Simulation summary

compound, space group, case, method, remark, result
FeCo₃Si₂, "Cm, monoclinic", Cm order with 38% unlike pairs, PET-OMat-S (machine-learned potential), doubtful, energy measured from that of the C2/m ordering with an unlike-pair fraction of 47% 21.05 meV per atom
La₂Co₂CSi₂, "C2/m, monoclinic", -, r2SCAN, -, E_form -0.60 eV atom⁻¹
2H-tantalum disulphide, -, +0.5% biaxial strain in the (0001) plane, r²SCAN+D3(BJ), -, relative change in the (0001) interplanar spacing -0.130 %
ScIr2Hf, Fm-3m, -, SCAN, -, DOS near E_F (about ±0.2 eV) 0.735 states/eV per atom; ⟨v_F⟩ 5.322 10⁵ m/s